Computed values

Mo(110) surface with a 1/2 ML (2×1) oxygen overlayer in threefold sites, surface Mo atom (bonded to 2 O and 10 Mo, and to I of the adsorbate; 1.2 Å below the adsorbate-free surface's top heavy atom; one of 2 alike) beside intact adsorbed HfI4, adsorbed at a surface density of 0.89 × 10¹⁴ per cm² by r²SCAN on r²SCAN+rVV10 geometries -> Mo Bader charge (ground state) 0.46 e, net Bader charge of the core-ionized molybdenum atom, core-hole charge included 0.01 e, range of initial-state Mo 3d5/2 core-level shifts among like atoms (max − min) 0.11 eV